Computed values

crystal	symmetry	functional	dNN(Ti–Rh) [Å]	Ti–Ti nearest-neighbor distance [Å]
RhTi₇	Immm	r2SCAN	2.60	2.77